- ordered In0.5Ga0.5Se (R3m, #160): SevenNet-0+D3(BJ) (machine-learned potential) heat of formation -0.52 eV/atom
- Al2V3Ti3C4 (P3m1, #156): PBE heat of formation -0.71 eV/atom
- Mn8Sr3B6 (Fmmm, #69): PBE heat of formation -0.03 eV/atom
- LaPt2Zn (P63/mmc): MACE-MPA-0 (machine-learned potential) heat of formation -0.93 eV/atom